DFT results

r²SCAN ΔSCF on r²SCAN+rVV10 geometries predicts that a surface Ta atom (bonded to 5 N, and to O of the adsorbate; 0.4 Å below the adsorbate-free surface's top heavy atom; one of 2 alike) beside intact adsorbed O3 on bare cubic TaN(100), distorted (coverage 0.65 per nm²) (remark: its lab check passed, but had no case like this; the thin slab distorts; the surface is metastable, as it has a lower form; the slab is probably too thin, so it may be 0.4 eV off; at best metastable, as a reacted form is lower) has a Ta 4f7/2 binding energy shift relative to the substrate peak of -0.02 eV, a Ta 4f7/2 XPS shift due to initial-state effects, measured from the substrate's own peak of -0.29 eV and a core-hole screening contribution to the Ta 4f7/2 BE shift relative to the substrate signal of 0.27 eV.
r²SCAN ΔSCF on r²SCAN+rVV10 geometries predicts that a Ta atom (bonded to 5 F, and to Ir of the surface) of intact adsorbed TaF5 on adsorbate-free Ir (111) facet (adsorbed at a surface density of 0.98 × 10¹⁴ per cm²) (remark: not checked against measurements; less sure for a transition metal in a compound) has a XPS chemical shift of Ta 4f7/2 vs. Ta bonded to 5 F in TaF5(g) (adsorbate-free surface work function added) of -4.29 eV, a tantalum 4f7/2 chemical shift (initial-state part, relative to tantalum bonded to 5 F in TaF5 vapour, after adding the work function of the surface without adsorbates) of -0.61 eV and a final-state (FS) term of the Ta 4f7/2 CLS (ref. Ta bound to 5 F in TaF5 gas, adsorbate-free surface WF added) of -3.68 eV.
PBEsol ΔSCF on r²SCAN+rVV10 geometries gives a Ta atom (bonded to 5 F, and to 3 O of the surface) of intact adsorbed TaF5 on bare α-Al2O3(0001) (coverage 0.73 per nm²) (remark: not checked against measurements; less sure, as electrons probably drifted into a level that the hole pulls down; less sure for a transition metal in a compound) an EB(Ta 4f7/2) − EB(Ta 4f7/2 of Ta bonded to 5 F in gas-phase TaF5) of -2.67 eV.
PBEsol ΔSCF on r²SCAN+rVV10 geometries gives a Ta atom (in C8H19N2Ta; bonded to 2 N, and to 2 O of the surface) of the adsorbed product of the step O-H* + O-Ta(NtBu)(NEt2)2* → (O)2Ta(NtBu)(NEt2)* + HNEt2 (earlier: Ta(NtBu)(NEt2)3 binds at O-H and loses NEt2 as HNEt2) on amorphous Ta2O5 with a surface OH density of 4.7 nm⁻² (adsorbed at a surface density of 0.79 × 10¹⁴ per cm²) (remark: its lab check passed, but had no case like this; one small patch, and a learned potential made the glass; the surface is metastable, as it has a lower form; the product may have lower forms; less sure for a transition metal in a compound) a Ta 4f7/2 binding energy shift relative to the substrate peak of -1.92 eV.